DFT results

With rev-vdW-DF2, we obtain for fluorine interstitial in the subsurface region of ZrSi2(021) (Si-terminated) (with c < a < b, 1.6 fluorine atoms per square nanometre, lowest-energy site from 2.58 to 5.16 Å beneath the surface) a height of F above the clean surface's top atoms of -3.99 Å, a distance from F to the nearest Si of 1.77 Å, a distance from F to the nearest Zr of 2.19 Å and a Bader charge of F of -0.93 e.